DFT results

r2SCAN+rVV10 run on hydroxylated h-La2O3(0001) (10.0 OH nm⁻²), band of the bend of OH bonded to two La and Mo (mixed with the Mo-O stretch of O bonded to La and Mo; the higher in wavenumber of 2 such; one mode per cell) at the reacting site after the step O-H* + MoO2Cl2 → O-MoO2Cl* + HCl, 1.2 nm² cell (remark: such values missed their lab check in r2SCAN+rVV10; one of several forms of this termination; the product may have lower forms) finished: harmonic normal-mode frequency = 872 cm⁻¹, ω_harm (D in place of H) = 651 cm⁻¹
r2SCAN run on amorphous phase of In-Ga-Zn-O with 4:1:1 cation stoichiometry, H atom (neighbours In at 1.84 Å (which has 5 O), In at 2.00 Å (5 O); nearest O at 2.66 and 2.83 Å) at an O vacancy holding one H (charge +1; as H on metal; the missing O was bonded to 3 In; nearest metals In at 2.1 Å, In at 2.2 Å, In at 2.9 Å, In at 3.7 Å and In at 3.7 Å) (remark: such values missed their lab check, which had only other elements; a learned potential made the glass; the sign means little, as η is near 1) finished: ²H quadrupole coupling constant C_Q = 0.038 MHz, electric-field-gradient (EFG) asymmetry η = 0.90
RPBE on rescaled r2SCAN geometries run on Si3Ti5 in No. 193, Cl interstitial defect, most stable site, Cl next to 6 Ti, Cl taken from Cl2 gas (remark: not checked against measurements) finished: E_sol (no ZPE) = -1.04 eV, ZPE-corrected solution energy (ZPE from r2SCAN) = -1.00 eV
PBE0-D3(BJ)//ωB97X-D3(BJ) run on homogeneous gas reaction RuCl4 + CH3 → RuCl3 + CH3Cl (abstraction route) (remark: the same calculation in ωB97M-V missed its lab check on activation energies; a ground state's spin is unsure) finished: Δ‡H at 298 K (quartet path, vs. separated reactants) = -51.2 kJ/mol
HSE06 run on monoclinic HfO2 in P21/c, Ba on Hf's site next to W on Hf's site, in its lowest form at each charge (remark: not checked against measurements) finished: relaxation volume in charge state 0 = 16.6 Å^3, formation energy sensitivity to equibiaxial tensile strain in the (001) plane for the defect with charge 0, ∂E_form/∂ε = -246 meV/%, formation energy change per unit tensile strain under [100] uniaxial stress, defect charge 0 = -120 meV/%
r2SCAN+rVV10 run on initially clean m-WO3(001) with an adsorbed HF density of 0.9 × 10¹⁴ cm⁻², 1.08 nm² cell finished: valence band maximum of the slab's upper half relative to vacuum = -8.22 eV, E_LUMO − E_vac for the upper half of the slab = -6.65 eV
r2SCAN run on indium zinc oxide (amorphous, 1 In per 5 Zn), Zn atom (bonded to 4 O; to 5 O without the defect; 3.90 Å from the defect) at interstitial H (charge -1; as H on metal; nearest metals Zn at 1.7 Å, Zn at 1.7 Å, Zn at 2.6 Å, In at 2.6 Å and In at 3.3 Å) (remark: not checked against measurements; a learned potential made the glass; usually not the lowest form at this charge; without the cell's charged background, about 0.2 eV higher per unit of positive charge; with the core hole its sign may differ) finished: initial-state chemical shift of the Zn 1s binding energy from its mean in the defect-free film = -0.42 eV, Zn 1s binding energy shift without final-state effects, relative to the same atom in the absence of the defect = 0.08 eV
non-spin-polarized r2SCAN+rVV10//rev-vdW-DF2 in VASP run on the reaction CH2NH* → CH2N* + H* on η2-CuAl(001) (remark: the same calculation in rev-vdW-DF2 missed its lab check; these minima needn't be the lowest) finished: forward activation energy from the local minimum immediately preceding the transition state = 1.197 eV, transition-state energy relative to the local minimum just after it on the reaction path = 0.687 eV
r2SCAN+rVV10 run on β-Si3N4(0001) surface terminated with 6.0 NH2 and 6.0 NH per nm², band of the Si-N stretch of NH2 bonded to Si (one mode per cell) at the reacting site after the step N-H* + SiMe3Cl → N-SiMe2Cl* + CH4, 1.5 nm² cell (remark: the product may have lower forms) finished: average interatomic distance in the bonds that stretch = 1.723 Å, Cartesian interatomic force constant along the bond = 20.5 eV/Å²
LAK on r2SCAN geometries run on indium gallium oxide (amorphous, 3 In per 1 Ga), In atom (bonded to 6 O; to 5 O without the defect; 3.69 Å from the defect) at an O vacancy holding one H (charge +1; as H on metal; the missing O was bonded to 4 In; nearest metals In at 2.2 Å, In at 2.3 Å, In at 2.3 Å, In at 2.4 Å and In at 3.6 Å) (remark: such values missed their lab check, which had only other elements; a learned potential made the glass; the sign means little, as η is near 1) finished: ¹¹⁵In quadrupolar coupling constant C_Q = 174 MHz
HSE06 run on Aurivillius-phase SrBi2Ta2O9 in Cmc21, interstitial Pt (remark: this charge state isn't settled) finished: closest platinum–oxygen distance, charge state +5 = 1.91 Å, closest platinum–oxygen distance, charge state +4 = 1.99 Å, closest platinum–oxygen distance, charge state +2 = 1.98 Å
PBEsol run on otherwise H-terminated Si(001)-2×1, band of the symmetric Ge-H stretch of GeH3 bonded to Si (one mode per cell) at the reacting site after the step Ge2H6(g) → GeH3* + GeH3* (at the two atoms of one dimer (bare Si and bare Sn)), 2.4 nm² cell (remark: not checked against measurements; the product may have lower forms; rough, from few k-points) finished: per-cell infrared absorption intensity summed over x and y in the surface plane = 73 km/mol
harmonic transition-state theory on RPBE//rev-vdW-DF2 run on surface reaction SiCl3OH* → SiCl3* + OH* over Si-terminated tetragonal WSi2(112) pre-covered by 12.9 O atoms per square nanometre, 1.24 nm² cell (remark: the surface itself rearranges; may include a further rebuilding of the surface; only an estimate, as no saddle converged) finished: log10 of the unblocked reaction probability per gas-surface encounter at 300 °C (no blocking by the layer) = -20.8
HSE06-D3(BJ)//r2SCAN+rVV10 run on fluorinated wurtzite ZnO(10-10), with 11.9 F per nm², etch step HF(g) → F (on 3 Zn) + H (on 1 O), with the surface's O-Zn parted (HF splitting its H-F bond, starting over Zn and O), 1.34 nm² cell (remark: not checked against measurements; other bonds change too; the surface is metastable, as it has a lower form) finished: energy of the same dissociation from the separated reactants to its lowest product found, which may be bonded otherwise than in the equation = -1.01 eV
ωB97X-D3(BJ) run on an intermediate of the gas-phase ligand exchange ZrF4 + TiCl4 → ZrClF3 + TiCl3F, singlet, with both the old and the new bonds finished: scissile Zr–F bond distance = 2.08 Å, Mayer bond order for the zirconium–fluorine bond that undergoes cleavage in the reaction = 0.42, scissile Ti–Cl bond distance = 2.26 Å, Mayer bond order for the titanium–chlorine bond that undergoes cleavage in the reaction = 0.95, zirconium–chlorine distance for the bond that the reaction forms = 2.81 Å, Zr–Cl Mayer BO (bond made in the reaction) = 0.26
harmonic transition-state theory on optB88-vdW//rev-vdW-DF2 run on surface reaction CH3OH_ads → CH2OH_ads + H_ads on Ir(211) with 1.8 × 10¹⁴ cm⁻² of preadsorbed CH2CHCH2, 1.09 nm² cell (remark: the same calculation in rev-vdW-DF2 missed its lab check on clean surfaces' barriers) finished: log10 of the forward rate constant in s⁻¹ at 200 °C = 7.2, log10 of the forward rate constant in s⁻¹ at 300 °C = 8.2, log10 of the forward rate constant in s⁻¹ at 400 °C = 8.8, lg(k_rev/s⁻¹) at 300 °C, site-normalised, unit coverages = 2.0